Simulation summary

Formula	Case	Functional	Remark	Lower bound on the uptake rate on W(110) relative to that on HfO2 at 150 °C, as log10	Lower bound on the uptake rate on W(110) relative to that on HfO2 at 250 °C, as log10	Lower bound on the uptake rate on W(110) relative to that on HfO2 at 350 °C, as log10	log10(uptake rate on W(110) / uptake rate on HfO2) at 150 °C, upper limit	log10(uptake rate on W(110) / uptake rate on HfO2) at 250 °C, upper limit	log10(uptake rate on W(110) / uptake rate on HfO2) at 350 °C, upper limit
bare W(110) versus amorphous HfO2 with 6.7 OH per nm²	initial uptake of tetrakis(dimethylamido)hafnium after the inhibitor butanal (100 Pa; a layer with a one-molecule gap in each cell wherever it stays), precursor at 10 Pa	transition-state theory on r2SCAN+rVV10 (no better than guessing on published processes)	this method missed its lab check on sticking probabilities; first steps on ideal surfaces, not a film's selectivity; one patch of a glass that a learned potential made; the limits are for a further step that takes 1 s or no time; this approach missed its lab check on selectivity; uptake on HfO2 is rough; uptake on W(110) may be too high	-4.1	-5.4	-6.2	-1.2	-3.0	-4.3